Calculated properties

Task: estimate the AM05 result for NiPdGe2 (space group Pmn2_1) (remark: doubtful: it includes the strain energy of another functional's geometry).
Answer: formation energy -0.4 eV per atom

Task: estimate the PBE+D3(BJ) result for NbMoWS6 (space group P1).
Answer: formation energy -1.1 eV per atom

Task: estimate the PBE result for cesium silver bismuth bromide (Cs2AgBiBr6) (space group Fm-3m) (remark: doubtful: it includes the strain energy of another functional's geometry).
Answer: formation energy -1.2 eV per atom

Task: estimate the PBE result for D023-ZrGa3.
Answer: formation energy -0.5 eV per atom